## SnO2 (P42/mnm) doped on the O site at an atomic ratio H/(H + O) = 1.04% (5.7×10²⁰ cm⁻³), periodically doped with neutral impurities, r2SCAN cell parameters from before doping, excluding SOC
DFT (r2SCAN) results
remark: the same calculation in HSE06 missed its lab check
calculated Δ(EC − EV) of the pristine host with the same density n of jellium-compensated electrons: -0.003 eV
absorption-edge upshift ΔE (undoped host + jellium, same electron concentration n): 1.026 eV
m*e,opt of the undoped host at matched carrier density with jellium compensation: 0.344 mₑ
bare free-carrier plasmon energy of the impurity-free host with the same number of added electrons in jellium: 1.52 eV

## SiGe (F-43m) with In on 3.12% of the Si sites (7.3×10²⁰ cm⁻³), ordered alloy, periodic array of neutral dopants, at the undoped r2SCAN lattice, no spin-orbit coupling
DFT (r2SCAN) results
remark: the same calculation in HSE06 missed its lab check
calculated hole-induced band gap change in the pristine host (jellium model, equal carrier density): 0.016 eV
m*_opt (undoped host + jellium, same hole concentration): 0.318 mₑ
bare plasma frequency ωp of the pristine host at equal hole density in a uniform neutralising background: 1.78 eV

## heavily doped InP (F-43m) with 3.12% substitution of In by Be ([Be] = 6.1×10²⁰ cm⁻³), periodic doping, neutral charge state, lattice vectors held at pristine r2SCAN+rVV10 values, SOC off
HSE06 on r2SCAN geometries results
remark: this method missed its lab check
calculated hole-induced band gap change in the pristine host (jellium model, equal carrier density): -0.007 eV
blue shift of the absorption edge of the undoped host at the same hole concentration in jellium: 0.332 eV
m*_opt (undoped host + jellium, same hole concentration): 0.495 mₑ
bare plasma frequency ωp of the pristine host at equal hole density in a uniform neutralising background: 1.31 eV

## 3C polytype of SiC (F-43m) with phosphorus substituting for 6.25% of the carbon at a dopant density of 3.0×10²¹ cm⁻³, periodically doped with neutral impurities, r2SCAN cell parameters from before doping, excluding SOC
HSE06 on r2SCAN geometries results
remark: this method missed its lab check
calculated Δ(EC − EV) of the pristine host with the same density n of jellium-compensated electrons: -0.108 eV
m*e,opt of the undoped host at matched carrier density with jellium compensation: 0.392 mₑ
bare free-carrier plasmon energy of the impurity-free host with the same number of added electrons in jellium: 3.26 eV

## Ge (Fd-3m) with Al on 0.781% of the Ge sites (3.4×10²⁰ cm⁻³), periodic array of neutral dopants, at the undoped r2SCAN lattice, no spin-orbit coupling, conduction band edge taken at L
LAK on r2SCAN geometries results
remark: the same calculation in HSE06 missed its lab check
calculated hole-induced band gap change in the pristine host (jellium model, equal carrier density): 0.002 eV
blue shift of the absorption edge of the undoped host at the same hole concentration in jellium: 0.408 eV
m*_opt (undoped host + jellium, same hole concentration): 0.279 mₑ
bare plasma frequency ωp of the pristine host at equal hole density in a uniform neutralising background: 1.30 eV

## ZnO (P63mc) with B on 6.25% of the Zn sites (2.6×10²¹ cm⁻³), periodic array of neutral dopants, at the undoped r2SCAN lattice, no spin-orbit coupling
HSE06 on r2SCAN geometries results
remark: this method missed its lab check
calculated Δ(EC − EV) of the pristine host with the same density n of jellium-compensated electrons: -0.273 eV
absorption-edge upshift ΔE (undoped host + jellium, same electron concentration n): 1.819 eV
m*e,opt of the undoped host at matched carrier density with jellium compensation: 0.531 mₑ
bare free-carrier plasmon energy of the impurity-free host with the same number of added electrons in jellium: 2.62 eV

## As-doped 2H-WSe2 (P63/mmc) with 2.08% of Se sites substituted (6.7×10²⁰ cm⁻³), ordered uncharged dopants in a bulk layered crystal, r2SCAN+rVV10-optimized lattice of the undoped material, spin-orbit effects ignored
LAK on r2SCAN+rVV10 geometries results
remark: the same calculation in HSE06 missed its lab check
calculated hole-induced band gap change in the pristine host (jellium model, equal carrier density): 0.001 eV

## heavily doped SiGe (F-43m) with 1.56% substitution of Ge by Ga ([Ga] = 3.7×10²⁰ cm⁻³), ordered alloy, periodically repeated neutral dopants, lattice constants fixed at the undoped r2SCAN values, no SOC
LAK on r2SCAN geometries results
remark: the same calculation in HSE06 missed its lab check
calculated hole-induced band gap change in the pristine host (jellium model, equal carrier density): 0.007 eV
m*_opt (undoped host + jellium, same hole concentration): 0.314 mₑ
bare plasma frequency ωp of the pristine host at equal hole density in a uniform neutralising background: 1.27 eV